Computed values

Si: silicon with 3 B, 1 N and 1 H added, and 3 Si removed, in charge state −2, structure 9aa14a was studied in PBEsol, where its energy difference ΔE with respect to the starting configuration equals -1.63 eV.